Simulation summary

According to DFT-r2SCAN, the Ti-S pair (Ti_Hf–S_O) in monoclinic HfO₂ (P2₁/c, No. 14) (q = +2, 3-fold coordinated O site, host O–Hf bond lengths 2.04–2.14 Å) has a Bader charge of O (one atom 3.0 Å from the defect's centre) of -1.27 e, a Bader charge of Hf (one atom 3.0 Å from the defect's centre) of 2.58 e, a Bader charge of O (mean over 2 atoms 3.3 Å from the defect's centre) of -1.29 e, a Bader charge of O (mean over 2 atoms 3.5 Å from the defect's centre) of -1.31 e, a Bader charge of O (one atom 3.6 Å from the defect's centre) of -1.30 e and a Bader charge of Hf (one atom 3.6 Å from the defect's centre) of 2.64 e.